Computed values

distorted, bare (100) slab of cubic TaN, surface Ta atom (bonded to 5 N, and to O of the adsorbate; 0.6 Å below the adsorbate-free surface's top heavy atom) beside reacted CO (turned into CNO (with N from the slab, on Ta)), θ = 0.65 nm⁻² by r2SCAN ΔSCF on r2SCAN+rVV10 geometries (remark: its lab check passed, but had no case like this; the thin slab distorts; the surface is metastable, as it has a lower form; includes a rearrangement of the slab; the slab is probably too thin, so it may be 0.4 eV off; its calibration, in a metal, may not carry over; other products may be lower) -> Ta 4f7/2 core-level binding energy relative to E_F (calibrated against one experimental peak) 23.98 eV
clean Ta(110) surface, surface Ta atom (bonded to 10 Ta, and to Al of the adsorbate; level with the adsorbate-free surface's top heavy atom; one of 2 alike) beside reacted AlCl3 (split into Al (on Ta) and 3 × Cl (on Ta)), θ = 0.81 nm⁻² by RPBE ΔSCF on r2SCAN+rVV10 geometries (remark: its lab check passed, but had no case like this; other products may be lower) -> Ta 4f7/2 core-level binding energy relative to E_F (calibrated against one experimental peak) 21.67 eV, Ta 4f7/2 chemical shift referenced to the substrate's own Ta 4f7/2 line 0.10 eV
surface-hydroxylated m-HfO2(-111) (2.3 OH_t and 2.3 OH_br per nm²), Ta atom (bonded to 5 Cl, and to O of the surface) of intact adsorbed TaCl5, θ = 0.76 nm⁻² by r2SCAN ΔSCF on r2SCAN+rVV10 geometries (remark: its lab check passed, but had no case like this; its calibration, in a metal, may not carry over; a bond of the surface opens; less sure, as electrons probably drifted into a level that the hole pulls down; less sure for a transition metal in a compound) -> Ta 4f7/2 binding energy (referenced to the vacuum level of the adsorbate-free surface, calibrated to one measured line) 31.95 eV
(0001)-oriented β-Si3N4 with surface concentrations of 6.0 × 10¹⁴ NH2/cm² and 6.0 × 10¹⁴ NH/cm², Ta atom (in C6H20N4Ta; bonded to 4 N, and to N of the surface) of the adsorbed product of the step N-Ta(NMe2)4* + NH3 → N-Ta(NH2)(NMe2)3* + HNMe2 (earlier: Ta(NMe2)5 binds at N-H and loses NMe2 as HNMe2), θ = 0.67 nm⁻² by PBEsol ΔSCF on r2SCAN+rVV10 geometries (remark: its lab check passed, but had no case like this; its calibration, in a metal, may not carry over; the product may have lower forms; less sure for a transition metal in a compound) -> Ta 4f7/2 binding energy (referenced to the vacuum level of the adsorbate-free surface, calibrated to one measured line) 28.21 eV
gaseous pentamethoxotantalum (Ta(OMe)5), Ta atom (bonded to 5 O), single molecule in vacuum by PBEsol ΔSCF on r2SCAN+rVV10 geometries (remark: its lab check passed, but lacked some of these elements; its calibration, in a metal, may not carry over; less sure for a transition metal in a compound) -> Ta 4f7/2 core-electron binding energy (CEBE) relative to vacuum after calibration to a single measured line 30.85 eV
(2×2)-O_fcc/Ir(111) at θ_O = 0.25, Ta atom (in Cl4Ta; bonded to 4 Cl, and to O and 2 Ir of the surface) of reacted TaCl5 (split into Cl4Ta (on Ir and O) and Cl (on Ir)), θ = 0.98 nm⁻² by r2SCAN ΔSCF on r2SCAN+rVV10 geometries (remark: its lab check passed, but had no case like this; its calibration, in a metal, may not carry over; other products may be lower; less sure for a transition metal in a compound) -> Ta 4f7/2 core-level binding energy relative to E_F (calibrated against one experimental peak) 24.39 eV
SiO2(101) (α-cristobalite, OSiMe3: 2.4 nm⁻², OH: 2.4 nm⁻²), Ta atom (bonded to 5 Cl, and to O of the surface) of intact adsorbed TaCl5, θ = 0.61 nm⁻² by PBEsol ΔSCF on r2SCAN+rVV10 geometries (remark: its lab check passed, but had no case like this; one of several forms of this termination; its calibration, in a metal, may not carry over; less sure, as electrons probably drifted into a level that the hole pulls down; less sure for a transition metal in a compound) -> Ta 4f7/2 binding energy (referenced to the vacuum level of the adsorbate-free surface, calibrated to one measured line) 31.50 eV
bare Rh(111), Ta atom (bonded to 5 N, and to 2 Rh of the surface) of intact adsorbed Ta(NMe2)5, coverage 1.01 per nm² by r2SCAN ΔSCF on r2SCAN+rVV10 geometries (remark: its lab check passed, but had no case like this; its calibration, in a metal, may not carry over; at best metastable, as a reacted form is lower; less sure for a transition metal in a compound) -> Ta 4f7/2 core-level binding energy relative to E_F (calibrated against one experimental peak) 24.44 eV
bare RuAl(110) surface, Ta atom (bonded to 5 N, and to 2 Al of the surface) of intact adsorbed Ta(NMe2)5, θ = 1.00 nm⁻² by r2SCAN ΔSCF on r2SCAN+rVV10 geometries (remark: its lab check passed, but had no case like this; its calibration, in a metal, may not carry over; at best metastable, as a reacted form is lower; less sure for a transition metal in a compound) -> Ta 4f7/2 core-level binding energy relative to E_F (calibrated against one experimental peak) 24.43 eV
amorphous InGaZnO4 with 6.9 OH per nm², Ta atom (bonded to 5 N, and to O of the surface) of intact adsorbed Ta(NMe2)5, coverage 0.86 per nm² by HSE06 ΔSCF on r2SCAN+rVV10 geometries (remark: its lab check passed, but had no case like this; one small patch, and a learned potential made the glass; the surface is metastable, as it has a lower form; its calibration, in a metal, may not carry over; at best metastable, as a reacted form is lower; less sure for a transition metal in a compound) -> Ta 4f7/2 binding energy (referenced to the vacuum level of the adsorbate-free surface, calibrated to one measured line) 29.57 eV
hydroxylated α-Al2O3(0001) termination with 15.3 μ-OH/nm², Ta atom (bonded to 5 F, and to O of the surface) of intact adsorbed TaF5, θ = 0.73 nm⁻² by PBEsol ΔSCF on r2SCAN+rVV10 geometries (remark: its lab check passed, but had no case like this; its calibration, in a metal, may not carry over; a bond of the surface opens; less sure, as electrons probably drifted into a level that the hole pulls down; less sure for a transition metal in a compound) -> Ta 4f7/2 binding energy (referenced to the vacuum level of the adsorbate-free surface, calibrated to one measured line) 32.00 eV
clean Mo(110) surface, Ta atom (in Cl3Ta; bonded to 3 Cl, and to 4 Mo of the surface) of reacted TaCl5 (split into Cl3Ta (on Mo) and 2 × Cl (on Mo)), θ = 0.89 nm⁻² by r2SCAN ΔSCF on r2SCAN+rVV10 geometries (remark: its lab check passed, but had no case like this; its calibration, in a metal, may not carry over; other products may be lower; less sure for a transition metal in a compound) -> Ta 4f7/2 core-level binding energy relative to E_F (calibrated against one experimental peak) 23.61 eV